When NaAsBr4 (C2/c) is calculated with r2SCAN + SOC, the valence-band spin splitting is 0.00 meV, the VB spin-splitting coefficient α is 0.00 eV Å, the conduction-band spin splitting is 0.00 meV and the spin-splitting coefficient αCB is 0.00 eV Å.
We ran r2SCAN+rVV10 on 121Sb Mössbauer spectroscopy of Ba2Ca2Sb2F (I4/mmm) and found that its isomeric shift of Sb referred to InSb is 1.54 mm/s, its Sb Mössbauer quadrupole coupling constant e²qQ is 0.13 mm/s, its Sb-site Vzz is -0.29 ×10²¹ V/m² and its (Vxx − Vyy)/Vzz at the Sb site is 0.00.